ordered LiCl0.8Br0.2 in Immm, #71 ((010) biaxial strain, ε = +1.2%) was studied in PBEsol, where its distance from Br to its farthest first-shell neighbor equals 2.696 Å and its strain along the (010) plane normal equals -0.779 %.
Within PBE, Ti2NBr in Pmm2 (+1.5% biaxial strain in the (001) plane) is found to have a distance from Br to its farthest first-shell neighbor of 3.394 Å and a strain along the (001) plane normal of -0.805 %.
Within PBE+D3(BJ), BiSeBr in Pnma, #62 (-0.8% [100] uniaxial strain) is found to have a distance from Br to its farthest first-shell neighbor of 3.076 Å.
orthorhombic CsPbBr3 was studied in PBEsol, where its distance from Br to its farthest first-shell neighbor equals 3.173 Å.
Within PBEsol, AgInPBr in P2/m, #10 (P = 3 GPa) is found to have a distance from Br to its farthest first-shell neighbor of 3.024 Å and a volumetric strain of -4.536 %.
ordered RuCl0.5Br2.5 in Amm2, #38 (-1% [100] uniaxial strain) was studied in PBE+D3(BJ), where its distance from Br to its farthest first-shell neighbor equals 2.498 Å and its average Poisson strain equals 0.241 %.
Within r2SCAN+rVV10, PbBr2 in Cmce (+1% biaxial strain in the (001) plane) is found to have a distance from Br to its farthest first-shell neighbor of 3.053 Å and a strain along the (001) plane normal of -1.117 %.